First-principles data

| compound | symmetry | case | functional | result |
|---|---|---|---|---|
| GeHfO4 | Cmmm, #65 | (100) surface, 9.8 Å film | HSE06@PBE | theoretical band gap Eg 2.3 eV |
| Ti2ReB2 | P4/mbm, #127 | chromium replacing rhenium (CrRe), 1 in 6 | DFT (PBEsol) | substitutional energy 0.9 eV |